monoclinic HfO₂ [P2₁/c, #14], As replacing O, charge 0, spin 1/2, on the O site with 3 Hf at a mean 2.08 Å, about C1 symmetry, nucleus: Hf with 6 O at 2.02 to 2.24 Å and 1 As at 2.79 Å, 2.79 Å from the atom with the most spin; DD-PBE0 on HSE06 geometries (remark: this charge is never the stable one; the isotropic part lacks core polarization); Hf-177 isotropic HFCC 25.4 MHz; axial hyperfine constant b of hafnium-177 with A∥ = a + 2b 2.90 MHz
Si0.5Ge0.5(100)-(2×1), with one H on each dimer atom, surface Ge atom (bonded to 2 H and 2 Ge; 0.1 Å above the adsorbate-free surface's top heavy atom) beside intact adsorbed O3, coverage 0.82 per nm²; r2SCAN ΔSCF on r2SCAN+rVV10 geometries (remark: one random arrangement of the alloy; a 3p hole stands in for the 3d one; at best metastable, as a reacted form is lower; a bond of the surface opens); E_B(Ge 3d5/2) (adsorbate-free surface E_vac = 0, calibrated to one experimental line) 34.07 eV; ΔBE(Ge 3d5/2) vs. the substrate peak 0.43 eV; initial-state Ge 3d5/2 chemical shift referenced to the substrate signal 0.05 eV; final-state component of the Ge 3d5/2 CLS (referenced to the substrate line) 0.38 eV
reactant-side complex (gas-phase ligand exchange, Nb(CH₃)₃Cl₂ + SiH₂Cl₂ → Nb(CH₃)₂Cl₃ + SiH₂ClCH₃), 2S+1 = 1; ωB97M-V//ωB97X-D3(BJ) (remark: not checked against measurements); enthalpy relative to the separated reactants at 298 K -13.2 kJ/mol
a-SiO₂ with OH coverage of 4.1 nm⁻², N atom (in a molecule with no bond to the surface; bonded to 2 C and Sn; accepting an H bond from O) of intact adsorbed Sn(NMe2)4, surface coverage 0.69 nm⁻²; r2SCAN ΔSCF on r2SCAN+rVV10 geometries (remark: not checked against measurements; one small patch, and a learned potential made the glass; the surface is metastable, as it has a lower form; at best metastable, as a reacted form is lower); N 1s XPS peak shift in binding energy, referenced to the N site bonded to 2 C and Sn in the gas-phase TDMASn precursor 1.35 eV; ΔBE_initial(N 1s) vs. N bonded to 2 C and Sn in Sn(NMe2)4(g) 2.01 eV; final-state (screening) part of the N 1s shift (relative to N bonded to 2 C and Sn in gaseous Sn(NMe2)4) -0.66 eV
monoclinic (P21/c) ZrO2 with Al on 3.12% of the cation sites, Gd on 3.12% of the cation sites and compensating vacancies on 1.56% of the O sites, stress-free, one quasi-random Zr30AlGdO63 cell; r2SCAN+rVV10; Born effective charge Z* of Al (average) 3.35 e; Born effective charge Z* of Zr (average) 5.26 e; Born effective charge Z* of Gd (average) 3.99 e; Born effective charge Z* of O (average) -2.62 e
Al(C₂H₅)F₂ on Al/Ni-terminated NiAl(110); detailed balance with unit sticking on RPBE//rev-vdW-DF2 (remark: the same calculation in rev-vdW-DF2 missed its lab check on binding energies); common logarithm of the desorption rate coefficient k_des in s⁻¹ at 200 °C 8.4; common logarithm of the desorption rate coefficient k_des in s⁻¹ at 300 °C 10.0; common logarithm of the desorption rate coefficient k_des in s⁻¹ at 400 °C 11.1
non-crystalline Si₃N₄ with areal densities of 4.3 fluorine atoms/nm² and 4.3 NH groups/nm², etch step (*N)3SiF + COF2(g) → (*N)2SiF2 + *N(COF) (COF2 breaking the Si-N back bond), at the Si atom initially bonded to one F (1.58 Å) and three N (1.73, 1.77, 1.80 Å), 1.77 Å bond cleaved, 1.16 nm² surface cell; r2SCAN+rVV10 (remark: its edge-sharing tetrahedra may be unusually reactive; one patch of a glass that a learned potential made; one site of one small amorphous model; the surface is metastable, as it has a lower form); outward supercell dipole with surface-bound products minus that of the starting surface -0.46 e Å
reaction Co(iPr-dad)* → Co(CH3CH(CH3)NCHCNCH(CH3)CH3)* + H* on Si-terminated CoSi2(111), iPr-dad: 1,4-diisopropyl-1,4-diazabutadiene; RPBE//rev-vdW-DF2 (remark: the barrier may be too low, as DFT didn't follow the whole path); reaction barrier measured from the adsorbed reactant 0.99 eV
an isolated pair of neutral S and Os atoms, lowest electronic state found, relative to the separate atoms; scalar-relativistic ωB97M-V (remark: not checked against measurements); interaction energy ΔE_int at 0.3 Å 7130.7 eV; interaction energy ΔE_int at 0.35 Å 4776.8 eV; interaction energy ΔE_int at 0.4 Å 3309.8 eV; interaction energy ΔE_int at 0.45 Å 2337.0 eV; interaction energy ΔE_int at 0.5 Å 1680.3 eV; interaction energy ΔE_int at 0.6 Å 926.1 eV
water-induced Ge–O bond scission in the SiGe-oxide model cluster GeF₃-OSiH₃ in aqueous media, extra explicit H2O: 3, medium: pure water, mechanism: associative; r2SCAN-D4/SMD//B3LYP-D4 (remark: this method missed its lab check; the change with temperature is unreliable); log10 k (Eyring, per bond, k in s⁻¹, 80 °C, pure water) 5.7; log10 k (Eyring, per bond, k in s⁻¹, 160 °C, pure water) 7.0
pair of neutral Xe and Lu atoms in vacuum, spin-polarized (unrestricted), lowest state found; scalar-relativistic PBE0 (remark: unlike r2SCAN's); difference between the numbers of majority- and minority-spin electrons at 0.4 Å 3
GaP, H replacing P; r2SCAN with HSE06 band edges (remark: a further charge may be stable); q_max (stable charge states) 2 e; lower limit of the stable charge states -2 e
solid Pd(C8H8NO)2 (C8H8NO has SMILES CC([O-])=Cc1ccccn1), molecular crystal, space group P21/c, 2 formula units per primitive cell; rev-vdW-DF2; average Pd-O bond distance 2.002 Å; average Pd-N bond distance 2.058 Å; closest intermolecular C···H contact 2.64 Å; shortest C···C contact between neighboring molecules 3.30 Å; shortest H···H contact between neighboring molecules 2.22 Å; closest intermolecular Pd···C contact 3.50 Å
InGaZnO4 [P2/m], Ir on Ga's site, Ga and Zn ordered in rows, charge +3, spin 1/2, about Cs symmetry, nucleus: O with 1 Ir at 1.79 Å, 1 Ga at 2.10 Å and 1 Zn at 2.22 Å, 1.79 Å from the atom with the most spin, mean of 2 alike; DD-PBE0 on HSE06 geometries; isotropic ¹⁷O HFCC -14.2 MHz; ¹⁷O anisotropic hfi parameter (A∥ − a)/2 -27.0 MHz; quadrupolar coupling constant χ of oxygen-17 7.65 MHz; net spin within the atom's Voronoi cell 0.145 electrons
clean Ru(0001), reaction Et* + H* → C2H6 (ligand's removal by adsorbed hydrogen; following C2H6 → Et* + H*), lateral cell area of 1.01 nm²; r2SCAN+rVV10; ΔE_ZPE of activation -0.01 eV; ZPE contribution to the reaction energy, taken to the separated products 0.15 eV
Si-N bond breaking by H2O (aqueous, Si3N4 cluster model SiF₃-NHSiH₃), extra explicit H2O: 3, medium: pure water, mechanism: associative; ωB97M-V/SMD//B3LYP-D4 (remark: this method missed its lab check; no saddle was found, so a constrained structure stands in for it); free energy of the Si–N bond-breaking transition state TS4 relative to the isolated reactants at 25 °C -4.7 kJ/mol